DFT results

Crystal & Space group & Case & Method & Remark & Result \\
\hline
α-cristobalite SiO2 (101) with silanol number αOH = 4.9 nm⁻² (single silanols) & - & O atom (in C8H14HfNO; bonded to C and Hf; accepting an H bond from O) of the adsorbed product of the step O-Hf(C5H5)(NMe2)2* + MeOH → O-Hf(C5H5)(NMe2)(OMe)* + HNMe2 (earlier: HfCp(NMe2)3 binds at O-H and loses NMe2 as HNMe2), at a coverage of 0.61/nm² & r2SCAN ΔSCF on r2SCAN+rVV10 geometries & not checked against measurements; the product may have lower forms & O 1s core-level shift relative to O bonded to H and C in gas-phase methanol -1.82 eV; initial-state part of the O 1s shift (relative to O bonded to H and C in gaseous MeOH) 0.60 eV; final-state (screening) part of the O 1s shift (relative to O bonded to H and C in gaseous MeOH) -2.42 eV \\
amorphous In-Ga-O with In:Ga = 2:1 & - & O atom (neighbours Ga at 1.91 Å (which has 4 O), Ga at 1.95 Å (6 O), In at 2.15 Å (4 O); 2.25 Å from the defect) at an O vacancy holding one H (charge +1; as H on metal; the missing O was bonded to 2 In and 1 Ga; nearest metals Ga at 1.9 Å, In at 2.0 Å, In at 2.1 Å, Ga at 3.4 Å and In at 3.6 Å) & r2SCAN ΔSCF & not checked against measurements; a learned potential made the glass; without the cell's charged background, about 0.2 eV higher per unit of positive charge & O 1s chemical shift in binding energy, referenced to the average of all O sites in the defect-free film 0.04 eV \\
amorphous InGaZnO4 with 6.9 OH per nm² & - & O atom (in HMoO3; bonded to Mo, and to Ga of the surface) of the adsorbed product of the step O-MoO2Cl* + H2O → O-MoO2(OH)* + HCl (earlier: MoO2Cl2 binds at O-H and loses Cl as HCl), coverage 0.86 per nm² & HSE06 ΔSCF on r2SCAN+rVV10 geometries & not checked against measurements; one small patch, and a learned potential made the glass; the surface is metastable, as it has a lower form; the product may have lower forms & ΔEB(O 1s) relative to Mo-bonded O in MoO2Cl2 gas -2.29 eV \\
HfO2/SiO2 gate stack on Si(110) & - & O atom (bonded to 2 Si at 1.62 Å with an angle of 126°; 2.5 Å from the defect's centre; 2.5 Å into the amorphous SiO2 from the Si/SiO2 interface at the channel's upper face) at an O vacancy (charge 0; 2.5 Å into the amorphous SiO2 from the Si/SiO2 interface at the channel's upper face) in a stack & r2SCAN ΔSCF on HSE06 geometries & atoms' shifts narrowly missed their lab check; one small model of the interface & O 1s XPS peak shift on the binding-energy scale, measured from the mean position inside the defect-free amorphous SiO2 covering the top of the channel -0.23 eV \\
amorphous HfO2 on an amorphous InGaZn4O7 substrate & - & O atom (bonded to 1 H at 0.97 Å, 2 Zn at 2.10 to 2.12 Å and 1 Hf at 2.25 Å; bonded to the added H; 1.3 Å into the amorphous InGaZn4O7 from the interface) at an O vacancy with added 2 H (charge +4; 1.2 Å into the amorphous InGaZn4O7 from the interface) in a stack & HSE06 ΔSCF & atoms' shifts narrowly missed their lab check; one small model of the interface; includes a wider rearrangement of the stack; the passivant doesn't stay bonded at the defect & ΔEB(O 1s) relative to the same atom in the defect-free system 2.95 eV \\
amorphous Ga-Zn-O with Ga:Zn = 1:1 & - & O atom (neighbours Ga at 1.84 Å (which has 4 O), Ga at 1.86 Å (4 O), Ga at 1.94 Å (3 O); 3.18 Å from the defect) at an O vacancy (charge 0; the missing O was bonded to 2 Ga and 1 Zn; nearest metals Zn at 1.6 Å, Ga at 1.6 Å, Ga at 2.7 Å, Zn at 3.7 Å and Ga at 3.7 Å) & HSE06 ΔSCF on r2SCAN geometries & not checked against measurements; a learned potential made the glass & O 1s chemical shift in binding energy, referenced to the average of all O sites in the defect-free film -0.12 eV \\
monoclinic HfO2 & No. 14 & H_i, charge +1, atom: O with 1 H at 0.98 Å and 3 Hf at 2.18 to 2.28 Å, 1.0 Å from the defect & r2SCAN ΔSCF & such values missed their lab check; r2SCAN's shift here is over 25% off that measured for like bonds & O 1s BE shift referenced to the same crystallographic site in the pristine host 2.54 eV; ΔEB(O 1s) relative to the perfect-crystal O site average 2.29 eV; initial-state component of the oxygen 1s XPS chemical shift, referenced to the same crystallographic site in the defect-free host 1.84 eV; final-state relaxation contribution to the O 1s BE shift from the perfect-lattice value at the same site 0.70 eV \\
amorphous Al2O3 on an amorphous InGa3Zn2O8 substrate & - & O atom (bonded to 1 Ga at 1.88 Å, 2 Zn at 1.98 to 2.07 Å and 1 In at 2.23 Å; 6.5 Å into the amorphous InGa3Zn2O8 from the interface) in a stack & r2SCAN ΔSCF on HSE06 geometries & atoms' shifts narrowly missed their lab check; one small model of the interface & O 1s XPS peak shift towards higher binding energy from the average position inside the amorphous InGa3Zn2O8 0.61 eV \\
amorphous In-Ga-Zn oxide (In:Ga:Zn = 4:2:3) & - & O atom (neighbours Ga at 1.81 Å (which has 4 O), Zn at 2.03 Å (4 O), In at 2.04 Å (6 O); 2.33 Å from the defect) at interstitial H (charge -1; as H on metal; nearest metals Zn at 1.6 Å, Zn at 2.0 Å, Ga at 2.5 Å, In at 3.2 Å and In at 3.2 Å) & r2SCAN ΔSCF & not checked against measurements; a learned potential made the glass; usually not the lowest form at this charge; without the cell's charged background, about 0.2 eV higher per unit of positive charge & O 1s chemical shift in binding energy, referenced to the average of all O sites in the defect-free film -0.29 eV \\
hexagonal La2O3 & No. 164 & Si_La, charge -1, atom: O with 1 Si at 1.82 Å and 5 La at 2.59 to 2.97 Å, 1.8 Å from the defect & PBEsol ΔSCF on r2SCAN geometries & such values missed their lab check & O 1s BE shift referenced to the same crystallographic site in the pristine host 0.84 eV; ΔEB(O 1s) relative to the perfect-crystal O site average 0.59 eV \\
amorphous Al2O3 sandwiched between W(110) electrodes with 6.2 additional O atoms/nm² & - & O atom (bonded to 3 Al at 1.85 to 2.10 Å and 1 W at 2.11 Å; 2.1 Å into the amorphous Al2O3 from the electrode's outer plane) in a stack & PBEsol ΔSCF on r2SCAN geometries & atoms' shifts narrowly missed their lab check; one small model of the interface; the stack has a lower, rebuilt form; the shift's zero is unsure by a few tenths of an eV & oxygen 1s binding energy minus its average over the amorphous Al2O3 region 3 to 5.5 Å away from the metal -0.84 eV; O 1s binding energy shift due to initial-state effects, relative to the mean over O atoms in the amorphous Al2O3 lying 3 to 5.5 Å from the metal 0.26 eV; final-state screening component of the O 1s XPS shift relative to the mean line 3–5.5 Å into the amorphous Al2O3 from the metal -1.10 eV \\
α-Al2O3 & R-3c & Be on Al's site, charge -1, atom: O with 1 Be at 1.63 Å and 3 Al at 1.85 to 1.97 Å, 1.6 Å from the defect & r2SCAN ΔSCF & such values missed their lab check & O 1s XPS chemical shift relative to the defect-free host -0.34 eV; O 1s BE shift due to initial-state effects, relative to the perfect lattice -0.36 eV; screening contribution to the O 1s binding-energy shift with respect to the pristine crystal 0.02 eV \\
a-InGaZnO (In:Ga:Zn = 1:3:2) & - & O atom (of a hydroxyl; neighbours Ga at 1.85 Å (which has 4 O), Zn at 2.00 Å (3 O); H at 0.983 Å; 0.98 Å from the defect) at interstitial H (charge -1; as a hydroxyl; nearest metals Ga at 2.5 Å, Zn at 2.5 Å, Ga at 2.6 Å, In at 3.0 Å and Zn at 3.4 Å) & HSE06 ΔSCF on r2SCAN geometries & a learned potential made the glass; metals trap two of the electrons, and in HSE06 such forms are almost never as stable as charge +1; without the cell's charged background, about 0.2 eV higher per unit of positive charge & O 1s chemical shift in binding energy, referenced to the average of all O sites in the defect-free film 0.80 eV \\
a-InGaZnO (In:Ga:Zn = 2:1:3) & - & O atom (neighbours Ga at 1.90 Å (which has 5 O), In at 2.06 Å (4 O), In at 2.18 Å (6 O); 2.57 Å from the defect) at interstitial H (charge -1; as H on metal; nearest metals Zn at 1.7 Å, In at 2.0 Å, Zn at 3.0 Å, In at 3.0 Å and Zn at 3.5 Å) & HSE06 ΔSCF on r2SCAN geometries & not checked against measurements; a learned potential made the glass; usually not the lowest form at this charge; without the cell's charged background, about 0.2 eV higher per unit of positive charge & O 1s chemical shift in binding energy, referenced to the average of all O sites in the defect-free film -0.34 eV \\
clean Ge(100)-p(2×2) with buckled dimers & - & O atom (in C5MoO5; bonded to C; one of 5 alike) of reacted Mo(CO)6 (split into C5MoO5 (on Ge) and CO (on Ge)), at a coverage of 0.78/nm² & HSE06 ΔSCF on r2SCAN+rVV10 geometries & not checked against measurements; other products may be lower; less sure, as electrons probably drifted into a level that the hole pulls down & core-level O 1s binding-energy shift (relative to O bonded to C in gaseous hexacarbonylmolybdenum) -1.93 eV \\
amorphous Ga-Zn-O with Ga:Zn = 5:1 & - & O atom (neighbours Ga at 1.84 Å (which has 4 O), Ga at 1.85 Å (4 O), Ga at 2.15 Å (5 O)), sample 1, generated by quenching, no defect introduced & LAK ΔSCF on r2SCAN geometries & not checked against measurements; a learned potential made the glass & O 1s chemical shift in binding energy, referenced to the average of all O sites in the defect-free film -0.24 eV \\
amorphous Al2O3 on an amorphous InGaZn4O7 substrate & - & O atom (bonded to 3 Zn at 1.91 to 2.06 Å and 1 In at 2.15 Å; 4.7 Å from the defect's centre; 2.8 Å into the amorphous InGaZn4O7 from the interface) at Si on Zn's site with added H (charge +1; 2.6 Å into the amorphous InGaZn4O7 from the interface) in a stack & PBEsol ΔSCF on HSE06 geometries & atoms' shifts narrowly missed their lab check; one small model of the interface; includes a wider rearrangement of the stack & ΔBE(O 1s) vs. the interior mean of defect-free amorphous InGaZn4O7 -0.04 eV; O 1s initial-state shift with respect to the average binding energy in the interior of the amorphous InGaZn4O7 without the defect -0.13 eV; O 1s final-state shift, referenced to the mean peak position in the interior of the pristine amorphous InGaZn4O7 0.09 eV \\
HfSiO4 & I41/amd & B on Si's site, charge -1, atom: O with 1 B at 1.51 Å and 2 Hf at 2.11 to 2.19 Å, 1.5 Å from the defect & r2SCAN ΔSCF & such values missed their lab check & O 1s XPS chemical shift relative to the defect-free host -1.08 eV; O 1s BE shift due to initial-state effects, relative to the perfect lattice -0.83 eV; screening contribution to the O 1s binding-energy shift with respect to the pristine crystal -0.25 eV \\
a-InGaZnO (In:Ga:Zn = 2:1:1) & - & O atom (of a hydroxyl; neighbours Ga at 1.94 Å (which has 5 O), In at 2.20 Å (6 O); H at 0.985 Å; 0.99 Å from the defect) at interstitial H (charge -1; as a hydroxyl; nearest metals Ga at 2.5 Å, Ga at 2.6 Å, In at 2.7 Å, In at 2.7 Å and In at 2.8 Å) & HSE06 ΔSCF on r2SCAN geometries & a learned potential made the glass; metals trap two of the electrons, and in HSE06 such forms are almost never as stable as charge +1; includes a lasting rearrangement of the glass; without the cell's charged background, about 0.2 eV higher per unit of positive charge & O 1s chemical shift in binding energy, referenced to the average of all O sites in the defect-free film 0.61 eV \\
SiO2/Si(001) & - & O atom (bonded to 2 Si at 1.63 Å with an angle of 130°; 3.1 Å from the defect's centre; 2.9 Å into the amorphous SiO2 from the interface) at a Si dangling bond (backed by three Si, a model of the Pb1 centre) with added NH2 (charge 0; 0.6 Å into the amorphous SiO2 from the interface) in a stack & HSE06 ΔSCF & atoms' shifts narrowly missed their lab check; one small model of the interface & ΔEB(O 1s) relative to the same atom in the defect-free system 0.09 eV \\
monoclinic Ga2O3 & - & C_O, charge +4, on the O site with 3 Ga at 1.84 to 1.94 Å, atom: O with 1 C at 1.28 Å and 1 Ga at 2.17 Å, 1.3 Å from the defect & PBEsol ΔSCF on r2SCAN geometries & such values missed their lab check & O 1s BE shift referenced to the same crystallographic site in the pristine host 2.88 eV; ΔEB(O 1s) relative to the perfect-crystal O site average 2.99 eV \\
bare Pnma-NiSi(010) (shortest cell edge along b) & - & O atom (in OH; bonded to H, and to Si of the surface; donating an H bond to O) of reacted H2O2 (split into 2 × OH (on Si)), at a coverage of 0.89/nm² & PBEsol ΔSCF on r2SCAN+rVV10 geometries & not checked against measurements; the thin slab distorts; the surface is metastable, as it has a lower form; other products may be lower & shift in oxygen 1s binding energy from that of oxygen bonded to hydrogen and oxygen in H2O2 vapour, once the work function of the surface without the adsorbate is added -5.03 eV \\
hydroxylated bixbyite In2O3(111), with 3.4 bridging OH per nm² & - & O atom (in CH3O3S; bonded to S, and to In of the surface; one of 3 alike) of the adsorbed product of the step OH* + MeSO3H → O3SMe* + H2O, coverage 0.56 per nm² & HSE06 ΔSCF on r2SCAN+rVV10 geometries & not checked against measurements; the product may have lower forms & O 1s binding energy minus that of O bonded to S in gaseous CH3SO3H -1.56 eV \\
Si(100)-(2×1), with one H on each dimer atom & - & O atom (bonded to 2 Si of the surface) of reacted RuO4 (split into O2Ru (on Si) and 2 × O (on Si)), coverage 0.85 per nm² & r2SCAN ΔSCF on r2SCAN+rVV10 geometries & not checked against measurements; other products may be lower & ΔEB(O 1s) relative to Ru-bonded O in RuO4 gas -3.47 eV; initial-state contribution to the O 1s core-level shift relative to O bonded to Ru in gas-phase RuO4 -2.22 eV; core-hole screening part of the O 1s CLS relative to O bonded to Ru in an isolated RuO4 molecule -1.25 eV \\
amorphous In-Ga-Zn oxide (In:Ga:Zn = 5:1:3) & - & O atom (neighbours Zn at 1.96 Å (which has 4 O), In at 2.17 Å (6 O), In at 2.26 Å (6 O), In at 2.28 Å (6 O)), defect-free, quenched sample 1 & LAK ΔSCF on r2SCAN geometries & not checked against measurements; a learned potential made the glass & O 1s chemical shift in binding energy, referenced to the average of all O sites in the defect-free film -0.03 eV \\
Al2O3/SiO2 gate stack on Si(001) & - & O atom (bonded to 2 Si at 1.63 to 1.65 Å with an angle of 150°; 1.7 Å from the defect's centre; 0.1 Å into the amorphous SiO2 from the Si/SiO2 interface at the channel's lower face) at a Si dangling bond (backed by two Si and one O) (charge 0; spin moment 1 μB; 0.5 Å into the Si from the Si/SiO2 interface at the channel's lower face) in a stack & r2SCAN ΔSCF on HSE06 geometries & atoms' shifts narrowly missed their lab check; one small model of the interface; the mean of any spin-split line & ΔEB(O 1s) relative to the same atom in the defect-free system -0.07 eV \\
amorphous HfO2 on an amorphous Al2O3 substrate & - & O atom (bonded to 1 Al at 1.83 Å and 2 Hf at 2.09 to 2.13 Å; 2.8 Å from the defect's centre; 1.7 Å into the amorphous HfO2 from the interface) at an O vacancy (charge 0; 3.1 Å into the amorphous HfO2 from the interface) in a stack & r2SCAN ΔSCF on HSE06 geometries & atoms' shifts narrowly missed their lab check; one small model of the interface & ΔBE(O 1s) vs. the interior mean of defect-free amorphous HfO2 0.56 eV \\
o-phase Hf0.5Zr0.5O2(100) on an amorphous SiO2 layer & - & O atom (bonded to 2 Hf at 2.06 to 2.11 Å and 1 Zr at 2.14 Å; 2.7 Å from the defect's centre; 5.7 Å into the orthorhombic Hf0.5Zr0.5O2 from the interface) at an O vacancy (charge +1; spin moment 1 μB; 3.0 Å into the orthorhombic Hf0.5Zr0.5O2 from the interface) in a stack & r2SCAN ΔSCF on HSE06 geometries & atoms' shifts narrowly missed their lab check; one small model of the interface; the alloy is an ordered stand-in; the mean of any spin-split line & core-level O 1s binding-energy shift (relative to the mean line inside the orthorhombic Hf0.5Zr0.5O2 without the defect) 0.09 eV \\
amorphous In-Ga-Zn oxide (In:Ga:Zn = 3:1:2) & - & O atom (neighbours Zn at 2.02 Å (which has 4 O), Zn at 2.02 Å (4 O), In at 2.08 Å (5 O), In at 2.10 Å (5 O); 2.67 Å from the defect) at an O vacancy (charge +2; the missing O was bonded to 4 In; nearest metals In at 2.0 Å, In at 2.3 Å, In at 2.4 Å, In at 2.4 Å and Ga at 3.3 Å) & LAK ΔSCF on r2SCAN geometries & not checked against measurements; a learned potential made the glass; includes a lasting rearrangement of the glass; without the cell's charged background, about 0.2 eV higher per unit of positive charge & O 1s chemical shift in binding energy, referenced to the average of all O sites in the defect-free film 0.82 eV \\
bare, unpassivated (-111) surface of the monoclinic polymorph of ZrO2 & - & O atom (in C5H7O2; bonded to C, and to Zr of the surface; one of 2 alike) of reacted acetylacetone (enol) (split into C5H7O2 (on Zr) and H (on O)), at a coverage of 0.75/nm² & r2SCAN ΔSCF on r2SCAN+rVV10 geometries & not checked against measurements; other products may be lower & O 1s CLS w.r.t. the C-bound O site of gas-phase H(acac) -0.64 eV; initial-state part of the O 1s shift (relative to O bonded to C in gaseous Hacac) 0.77 eV; final-state (screening) part of the O 1s shift (relative to O bonded to C in gaseous Hacac) -1.41 eV \\
Si4O5N2/Si(001) & - & O atom (bonded to 2 Si at 1.61 to 1.62 Å with an angle of 161°; 2.6 Å from the defect's centre; 1.2 Å into the amorphous Si4O5N2 from the interface) at interstitial O (charge 0; 0.9 Å into the Si from the interface) in a stack & r2SCAN ΔSCF on HSE06 geometries & atoms' shifts narrowly missed their lab check; one small model of the interface & ΔEB(O 1s) relative to the same atom in the defect-free system 0.11 eV \\
amorphous ZrO2 on an amorphous Al2O3 substrate & - & O atom (bonded to 3 Al at 1.77 to 1.84 Å; 2.6 Å from the defect's centre; 3.8 Å into the amorphous Al2O3 from the interface) at an O vacancy (charge +2; 5.2 Å into the amorphous Al2O3 from the interface) in a stack & r2SCAN ΔSCF on HSE06 geometries & atoms' shifts narrowly missed their lab check; one small model of the interface; includes a wider rearrangement of the stack & ΔEB(O 1s) relative to the same atom in the defect-free system 0.55 eV \\